Simulation summary

- Al2BiO6Sc in P4/mmm: MACE-MPA-0 (machine-learned potential) (remark: without LO-TO splitting) highest Γ-point phonon frequency 848 1/cm
- HfSSe in P3m1, +2% uniaxial strain along [11-20]: DFT-LDA (remark: without LO-TO splitting) highest Γ-point phonon frequency 307 1/cm
- Ge5Si4Sn in I-4m2: GFN1-xTB (tight binding) (remark: without LO-TO splitting) highest Γ-point phonon frequency 345 1/cm
- AlN8Sc5Y2 in P4/mmm: DFT (PBEsol) (remark: without LO-TO splitting) highest Γ-point phonon frequency 640 1/cm